shorted metal-ferroelectric-metal structure of Pca2_1 ZrO$_{2}$(001) with Ir(111) as top and bottom electrodes, monodomain ferroelectric 8 cation layers thick, fcc Ir strained to be commensurate with it, sharp interfaces, zero of polarization at cubic fluorite by r2SCAN+rVV10 (remark: not checked against measurements) → mean out-of-plane polar cation–anion off-centring in the bulk material 0.29 Å
In-Ga-Zn oxide (amorphous, 3:1:2 metal atomic ratio), In atom (bonded to 5 O at 2.05 to 2.34 Å), quenched, defect-free, sample ID 6 by LAK on r2SCAN geometries (remark: such values missed their lab check, which had only other elements; a learned potential made the glass) → ¹¹⁵In quadrupole coupling C_Q (eQV_zz/h) -213 MHz